polar orthorhombic (Pca21) Hf0.25Zr0.75O2 with Al on 6.25% of the cation sites and compensating vacancies on 1.56% of the O sites, stress-free, one quasi-random Zr23Hf7Al2O63 cell, single domain, axis 1 the long one and 3 along the polarization as counted from fluorite
functional: r2SCAN
remark: not checked against measurements; functionals disagree widely
33 component of the piezoelectric stress tensor e: -1.10 C m⁻²

HCOOH(ad) → HCOO(ad) + H(ad) on EtCp/Ru(10-15) (EtCp precoverage 1.8 × 10¹⁴ cm⁻²), simulation cell of 1.69 nm² in the surface plane
functional: optB88-vdW//rev-vdW-DF2
remark: the same calculation in rev-vdW-DF2 missed its lab check on clean surfaces' barriers
transition-state energy relative to the separately adsorbed products: 1.79 eV

H2 adsorbate on RuSi(110) in the CsCl structure, terminated by both Ru and Si, carrying 14.4 preadsorbed Si per nm², simulation cell of 0.97 nm² in the surface plane
functional: r2SCAN+rVV10//rev-vdW-DF2
remark: the same calculation in rev-vdW-DF2 missed its lab check on clean surfaces; it binds differently on the clean surface
weakening of adsorption relative to the clean surface (positive if weaker): 0.43 eV

hexagonal ZrB2 [P6/mmm, no. 191], C bound to the Zr vacancy, C with 3 B in its coordination shell, host B pushed out of the lattice sites
functional: RPBE on rescaled r2SCAN geometries
remark: not checked against measurements
binding energy of interstitial carbon to the vacancy excluding ZPE (positive for attraction): 1.16 eV
vacancy trap binding energy for the carbon interstitial (attraction positive, r2SCAN ZPVE included): 1.21 eV

zircon-type ZrSiO4, oxygen monovacancy adjacent to a silicon monovacancy (V(O)–V(Si)), charge -3, spin 1/2, about Cs symmetry, nucleus: O with 1 Si at 1.60 Å and 2 Zr at 2.12 to 2.26 Å, 5.82 Å from the atom with the most spin
functional: HSE06
isotropic hyperfine parameter a for ¹⁷O: -8.98 MHz
uniaxial hyperfine constant b of the oxygen-17 nucleus (A∥ = a + 2b): -0.80 MHz
quadrupolar coupling constant χ of oxygen-17: -2.70 MHz
asymmetry of the EFG tensor: 0.44
net spin within the atom's Voronoi cell: 0.006 electrons
s-orbital spin population in the atom's PAW sphere: 0.001 electrons

β-Ga2O3 [C2/m, no. 12], hafnium dopant on a gallium site adjacent to a gallium monovacancy (Hf(Ga)–V(Ga)), at Ga sites with 4 O neighbors (average 1.84 Å) and 4 O neighbors (average 1.84 Å), spin moment 2 μB in the +2 charge state and 1 μB in the +1 charge state
functional: DD-r2SCAN
remark: one charge is never the lowest (negative U); the pair isn't bound at some charges
charge-state transition level (+/2+) referenced to the VBM: 1.98 eV
charge-state transition level (+/2+) under the CBM: 3.56 eV

the reaction RuO3(OH)* → RuO4* + H* on Al/Ru-terminated RuAl(110)
functional: r2SCAN+rVV10//rev-vdW-DF2
remark: this method puts whole depositions too far uphill; the slab's lower magnetic state isn't used
Δ_rE for separately adsorbed species: -0.78 eV

borophosphosilicate glass with three B and two P to 14 Si (modelled as Si28B6P4O75), reaction Si-O + HCl → Si-Cl + H-O of one molecule with one Si-O bond, at one 1.61 Å bond picked as typical, with the attacked Si bonded to 4 O, and the leaving O to 2 Si at an angle of 147° to the bond
functional: PBE0-D3(BJ) on r2SCAN+rVV10 geometries
remark: barely checked against measurements; the glass is a bond-switching model; probably about 0.2 eV too low, to judge by coupled cluster on molecules; the highest of 2 saddles
relative TS energy ΔE_TS (w.r.t. the gas-phase reactant and guest-free glass): 1.56 eV
barrier height from the molecule's lowest-energy configuration adjacent to the bond: 1.94 eV

near-interface Ga vacancy, SiO2 on the polar faces of GaN, GaN side of interface 1, the Ga-face (0001) of GaN facing SiO2, 6.0 Å in, 4 N neighbours
functional: HSE06
remark: one site in one model; the defect moves or rebonds away from this site; not converged with the cell's size; an unsure charge correction; this method missed its lab check
Fermi level above the amorphous SiO2 VBM at which charge states +3 and 0 have equal formation energy: 2.12 eV
separation between the amorphous SiO2 conduction-band edge and the +3/0 trap level, E_C − E_t: 5.35 eV

amorphous In-Zn oxide (In:Zn = 1:5), Zn atom (bonded to 4 O at 1.94 to 2.00 Å) (the higher in coupling of 2 such), defect-free, quenched sample 3
functional: HSE06 on r2SCAN geometries
remark: such values missed their lab check; a learned potential made the glass
C_Q(⁶⁷Zn): 17.6 MHz

hydroxylated α-Al2O3(0001), with 15.3 bridging OH per nm², band of the O-H stretch of hydrogen-bonded OH bonded to two Al (mixed with the O-H stretch of weakly hydrogen-bonded OH bonded to two Al; one mode per cell) at the reacting site after the step O-H* + SiH2Cl2 → O-SiH2Cl* + HCl, 1.4 nm² cell
functional: r2SCAN+rVV10
remark: such values missed their lab check in r2SCAN+rVV10; the product may have lower forms
ω_harm: 3791 cm-1
harmonic frequency with H replaced by D: 2760 cm-1

IrO(acac) on Ir(100), acac: acetylacetonate
functional: rev-vdW-DF2
q_Bader(ads): -1.01 e
work function change upon adsorption at one adsorbate per 1.19 nm²: -0.82 eV
maximum harmonic vibrational wavenumber of the adsorbate: 3064 cm-1

the aqueous cleavage of the Al-O bond of Al(OH)2(H2O)-OSi(OH)3 (a cluster model of a silicate of Al) by oxalic acid, 3 further explicit waters, etchant at 1 mol/L, a path on which the metal first binds the new group
functional: PBE0-D3(BJ)/SMD//B3LYP-D4
remark: this method missed its lab check; includes the metal's uptake of water; the metal may hold too few waters; forms with a further bridge, which can be much lower, were left out
Gibbs free energy of the product complex relative to the separated reactants at 25 °C: -64.5 kJ mol⁻¹

Mg-Ge co-doped h-BN-like GaN (25% Mg, 25% Ge of cation sites), constrained to be planar, fully relaxed Ga24Mg12Ge12N48 supercell, one special quasi-random structure
functional: r2SCAN+rVV10
N effective coordination number: 3.9
mean N bond length: 1.971 Å

reaction [Hf(C2O4)2(OH)2(H2O)]²⁻ + C2H2O4 ⇌ [Hf(C2O4)3(H2O)2]²⁻ + H2O in aqueous solution, ligand, in any protonation state: oxalate
functional: ωB97M-V/SMD//B3LYP-D4 with 12 explicit outer waters
remark: not checked against measurements, and ωB97M-V/SMD's mean absolute error on binding constants is 2.5 log units
log10 equilibrium constant (25 °C): 13.1
ΔG°_rxn(25 °C): -74.8 kJ mol⁻¹

(NH2 + H)/AlN(10-10) at full coverage (one NH2 atop each surface Al, one H atop each surface N), band of the antisymmetric Si-C stretch of CH3 bonded to Si (mixed with the rock of CH3 bonded to Si; 2 modes per cell) at the reacting site after the step N-H* + SiMe3(NMe2) → N-SiMe3* + HNMe2, lateral cell size 0.9 nm²
functional: PBEsol
remark: the product may have lower forms
intensity-weighted mean harmonic frequency: 657 cm-1